{"formula": "distorted infinite-layer CaFeO2", "xc": "r2SCAN+U", "nearest-neighbour bond length d(Fe–O) [Å]": 2.00, "nearest-neighbour bond length d(Ca–O) [Å]": 2.35}
{"formula": "C13H8CuN7S", "sg": "P21/m", "xc": "r2SCAN+rVV10", "E_form [eV per atom]": 0.15}
{"formula": "Zr2Se3S", "sg": "Pmn21", "xc": "r2SCAN+rVV10", "E_form [eV per atom]": -1.62}
{"formula": "LaNi4In", "sg": "F-43m", "xc": "DFT-r2SCAN", "L*": 76, "a* value": 1, "b* coordinate in CIELAB colour space": 5, "colour coordinate C* (CIELAB)": 5}
{"formula": "TlAg3TiSe4", "sg": "P-43m", "xc": "r2SCAN+rVV10", "E_form [eV per atom]": -0.54}
{"formula": "sodium carbide", "sg": "Immm", "xc": "DFT-r2SCAN", "C 2p electron count per atom (filled states)": 3.3, "carbon 2p band centre (filled states only, valence band top at zero) [eV]": -1.40}
{"formula": "cesium dihydrogen phosphate", "sg": "P2_1/c", "experimental value": "CsH2PO4 (monoclinic, P21/m): density = 3.2 g/cm³", "xc": "DFT-r2SCAN", "hull distance [meV atom⁻¹]": 0.0, "cohesive energy (E_coh) [eV per atom]": 4.48, "D_calc [g/cm^3]": 3.25}
{"formula": "CeCuGa3", "sg": "I4mm", "xc": "DFT-r2SCAN", "plasma energy ħω_p [eV]": 3.75, "root mean square (RMS) electron velocity on the Fermi surface [×10⁵ m/s]": 5.01, "bulk resistivity × electron mean free path [×10⁻¹⁶ Ω m²]": 19.4, "plasma frequency along the direction where it is lowest [eV]": 3.19, "largest principal plasma frequency [eV]": 4.01, "ρ_0λ along the best axis [×10⁻¹⁶ Ω m²]": 17.3}